Simulation summary

Crystal  Case  Functional  Remark  Saddle-point energy relative to the initial site, ZPE not included [eV]
silicon outdiffusion at the rhodium (111) surface  silicon at 1.8 atoms/nm², subsurface-to-surface, from the lowest-energy site 2.15–4.3 Å deep to the lowest-energy surface site  BEEF-vdW on rescaled rev-vdW-DF2 geometries  not checked against measurements; metastable, as a structure with a displaced host atom lies lower; the saddle leads to a state with a displaced host atom; not the effective barrier, as the route passes a lower minimum that would trap the atom  0.30
inward diffusion of N at the Si-terminated C49-TiSi2(021) surface  axes a < c < b, the most weakly bound atom of an adsorbed layer of 9.8 N atoms/nm² (8 per cell), with the others left on the surface, from its most stable site on the surface to that up to 2.37 Å deep  rev-vdW-DF2  not checked against measurements; the real surface would probably be partly covered by its own adatoms; the layer reconstructs the surface, and other reconstructions may be lower; metastable, as a structure with one of the layer's atoms under the surface lies lower; a lower route may have been missed; the highest saddle may be that of a move along the surface; not the effective barrier, as the route passes a lower minimum that would trap the atom  0.38
S ingress at the Si-terminated (111) face of CoSi2  2.0 × 10¹⁴ S atoms/cm², migration from the most favorable site no deeper than 2.58 Å to the most favorable one 2.58–5.16 Å deep  rev-vdW-DF2  not checked against measurements; the thin clean slab is slightly more stable with its upper planes slid; metastable, as a structure with a displaced host atom lies over 1 eV lower; the saddle leads to a state with a displaced host atom; not the effective barrier, as the route passes a lower minimum that would trap the atom  0.10
out-diffusion of O toward the Ni-terminated δ-Ni2Si(100) surface  cell axes b < a < c, 1.9 O per nm², starting at the favoured site 2.15–4.3 Å deep and ending at the favoured site ≤ 2.15 Å deep  RPBE on rescaled rev-vdW-DF2 geometries  not checked against measurements; a lower route may have been missed; not the effective barrier, as the route passes a lower minimum that would trap the atom  1.03
outward F diffusion at RuAl(100) (Al-terminated)  least tightly bound of 7 adsorbed F per cell (9.8 per nm²), returning to its most stable surface site from its most stable site up to 2.15 Å below, with the others kept on the surface  r2SCAN+rVV10 on rescaled rev-vdW-DF2 geometries  not checked against measurements; the saddle leads to a state with another adatom moved; not the effective barrier, as the route passes a lower minimum that would trap the atom  0.07
S ingress at the Si-terminated (021) face of ZrSi2  axes c < a < b, 1.6 S atoms/nm², from its most stable site up to 2.58 Å deep to that 2.58 to 5.16 Å deep  rev-vdW-DF2  not checked against measurements; metastable, as a structure with a displaced host atom lies over 1 eV lower; a lower route may have been missed; the saddle leads to a state with a displaced host atom; not the effective barrier, as the route passes a lower minimum that would trap the atom  1.83
inward diffusion of N on Mo/Si-terminated MoSi2 (110) (tetragonal)  N coverage 5.6 nm⁻² (3 per cell), least strongly bound atom, lowest-energy subsurface site at depth ≤ 2.15 Å → lowest-energy site at depth 2.15–4.3 Å, others stay on the surface  BEEF-vdW on rescaled rev-vdW-DF2 geometries  not checked against measurements; metastable, as a structure with another adatom moved lies lower; not the effective barrier, as the route passes a lower minimum that would trap the atom  2.25
B outdiffusion at θ-CuAl2(001) (Al termination)  1.4 B atoms/nm², from the most stable subsurface site within 2.15 Å of the surface to the most stable surface site  RPBE on rescaled rev-vdW-DF2 geometries  not checked against measurements; the highest saddle may be that of a move along the surface; not the effective barrier, as the route passes a lower minimum that would trap the atom  0.51
inward diffusion of Cl at the Ti(0001) surface  1.9 Cl atoms/nm², from its most stable site up to 2.15 Å deep to that 2.15 to 4.3 Å deep  r2SCAN+rVV10 on rescaled rev-vdW-DF2 geometries  not checked against measurements; magnetic, but relaxed without spin; a whole plane shifted sideways, so it may depend on the slab's size; not the effective barrier, as the route passes a lower minimum that would trap the atom  1.41
nitrogen outdiffusion at the iridium (100) surface  1.7 N atoms/nm², from the most stable subsurface site within 2.15 Å of the surface to the most stable surface site  BEEF-vdW on rescaled rev-vdW-DF2 geometries  not checked against measurements; the real surface reconstructs, unlike this one; not the effective barrier, as the route passes a lower minimum that would trap the atom  0.25
outward diffusion of O at the Si-terminated Mo3Si(110) surface  the most weakly bound atom of an adsorbed layer of 4.4 O atoms/nm² (3 per cell), with the others left on the surface, from its most stable site 2.15 to 4.3 Å deep to that up to 2.15 Å deep  RPBE on rescaled rev-vdW-DF2 geometries  not checked against measurements; not the effective barrier, as the route passes a lower minimum that would trap the atom  0.47
N in-diffusion at Ni/Si-terminated NiSi(010)  with b < a < c, N loading of 1.7 atoms/nm², from the most stable site in the first 2.15 Å beneath the surface to the most stable site 2.15–4.3 Å beneath it  r2SCAN+rVV10 on rescaled rev-vdW-DF2 geometries  not checked against measurements; a host atom moved far off its site; metastable, as a structure with a displaced host atom lies lower; the saddle leads to a state with a displaced host atom; not the effective barrier, as the route passes a lower minimum that would trap the atom  1.01